Calculated properties

ZrNb2WSe8 in Pmm2 / HSE06+D3(BJ) (remark: doubtful: it includes the strain energy of another functional's geometry) / formation energy -0.91 eV per atom
FrRb2Ag3Sb2 in R-3m / PET-MAD-S 1.6 (machine-learned potential) / formation energy -0.41 eV per atom
Ag4InSn2Sb in I4/mmm / GGA-PBEsol / formation energy 0.15 eV per atom
Na2LiCu3Ge6 in R32 / HSE (remark: doubtful: it includes the strain energy of another functional's geometry) / formation energy 0.18 eV per atom
Sn4SbAs2 in P1 / PET-OMat-S (machine-learned potential) / formation energy 0.00 eV per atom
Fe6Al2N in P4/mmm / r²SCAN (remark: doubtful) / formation energy -0.15 eV per atom
C44H34N2O6 in P-1 / DFT-LDA (remark: doubtful: it includes the strain energy of another functional's geometry) / formation energy -0.20 eV per atom
Ni2CuAl4 in R3m / HSE / formation energy -0.20 eV per atom
MgGaAlSe2TeS in P1, P1 ordered phase, 50% dissimilar pairs / PET-MAD-S 1.6 (machine-learned potential) / formation energy -0.98 eV per atom
La4BiSe2S in Fmmm / GGA-PBEsol / formation energy -1.77 eV per atom
Ra4SrTe5 in R-3m / r²SCAN / formation energy -2.00 eV per atom
Tl2Al3P3S3 in Pmm2 / PET-OMat-S (machine-learned potential) / formation energy -0.41 eV per atom